First-principles data

Sn2Au2Ca (P2_1/m), cell parameters taken from BaAu2Sn2 by r2SCAN -> average nearest-neighbour interatomic distance 2.860 Å, mean distance between the calcium site and the 18 closest atoms 3.762 Å
ScInGa2N4 (C2/m), on the lattice of ScInAl2N4 by r2SCAN -> average nearest-neighbour interatomic distance 2.124 Å, mean distance between the gallium site and the 6 closest atoms 2.109 Å
Ru3Al (Fm-3m), on the lattice of Fe3Al by r2SCAN -> average nearest-neighbour interatomic distance 2.505 Å, mean distance between the ruthenium site and the 8 closest atoms 2.505 Å
ZrAl2N2 (R-3m), cell parameters taken from Sc2ZrN2 by r2SCAN+D3(BJ) -> average nearest-neighbour interatomic distance 2.142 Å, mean distance between the aluminum site and the 3 closest atoms 2.041 Å
Si5CGe4 (I-4m2), +3.6% shear, axes [110] and [001] by r2SCAN -> average nearest-neighbour interatomic distance 2.263 Å, minimum first-shell distance around Si 2.081 Å, maximum first-shell Si–neighbour separation r_max 2.370 Å
Ga3In3Sb2P4 (Cm), (001)-plane biaxial strain: +1.6%, cell clamped out of plane by r2SCAN -> average nearest-neighbour interatomic distance 2.498 Å, minimum first-shell distance around Sb 2.627 Å, maximum first-shell Sb–neighbour separation r_max 2.852 Å
AuMg5 (P4/mmm), cell parameters taken from Mg5Ni by r2SCAN -> average nearest-neighbour interatomic distance 2.913 Å, mean distance between the gold site and the 8 closest atoms 2.758 Å
ordered Mg0.25Cd0.75Te (P-4m2), cell parameters taken from MgZn3Te4 by HSE06 -> average nearest-neighbour interatomic distance 2.688 Å, mean distance between the cadmium site and the 4 closest atoms 2.710 Å
Pt3HfS8 (P-3m1), (0001)-plane biaxial strain: +3%, cell clamped out of plane by r2SCAN+D3(BJ) -> average nearest-neighbour interatomic distance 2.452 Å, minimum first-shell distance around Pt 2.417 Å, maximum first-shell Pt–neighbour separation r_max 2.422 Å
TiRuPdGa (I-4m2), on the lattice of ZrRuPdGa by r2SCAN -> average nearest-neighbour interatomic distance 2.756 Å, mean distance between the titanium site and the 12 closest atoms 2.836 Å
TaCoO3 (R-3), cell parameters taken from CoVO3 by r2SCAN -> average nearest-neighbour interatomic distance 1.939 Å, mean distance between the tantalum site and the 6 closest atoms 1.987 Å
LuBrI2 (P2_1/m), cell parameters taken from LaBrI2 by r2SCAN -> average nearest-neighbour interatomic distance 3.085 Å, mean distance between the lutetium site and the 9 closest atoms 3.271 Å